Calculated properties

Cs3B3Te2Se4 [C2/c] by r2SCAN+rVV10 => volume per atom 30.7 Å³ per atom